[HSE06 hybrid DFT] monoclinic HfO2 (P21/c), N_O-Ca_Hf associate, charge 0, spin 1/2, on the O site with 3 Hf at a mean 2.08 Å, about C1 symmetry, nucleus: Hf with 6 O at 2.05 to 2.25 Å and 1 N at 2.40 Å, 2.4 Å from the atom with the most spin: net spin on the atom (in its Voronoi cell) = 0.004 electrons, net d spin on the atom (in its PAW sphere) = 0.002 electrons
[DD-PBE0 on HSE06 geometries] 4H-SiC (P63mc), Cl on C's site next to vanadium (V, which isn't a vacancy) on Si's site, 4H polytype, charge +2, spin 1, on the quasi-cubic site of C and the quasi-cubic site of Si, about C3v symmetry, nucleus: Si with 4 C at 1.85 to 1.93 Å, 2.68 Å from the atom with the most spin, mean of 3 alike: net spin on the atom (in its Voronoi cell) = 0.019 electrons
[DD-PBE0 on HSE06 geometries] HfZrO4 (Pc), N_O-N_O associate, polar orthorhombic phase, Hf and Zr in alternate (001) planes, charge +1, spin 1/2, on the O site with 1 Hf and 2 Zr at a mean 2.11 Å and the O site with 1 Hf and 2 Zr at a mean 2.11 Å, about C1 symmetry, nucleus: Hf with 6 O at 2.04 to 2.25 Å and 1 N at 2.34 Å, 3.18 Å from the atom with the most spin: net spin on the atom (in its Voronoi cell) = 0.036 electrons
[DD-PBE0 on HSE06 geometries] diamond cubic Si, defect pair of a vanadium interstitial and a substitutional gold dopant, charge -1, spin 3/2, about C3v symmetry, nucleus: Si with 4 Si at 2.36 to 2.43 Å and 1 V at 2.72 Å, 2.72 Å from the atom with the most spin, mean of 3 alike (remark: sensitive to the k-mesh): net spin on the atom (in its Voronoi cell) = 0.085 electrons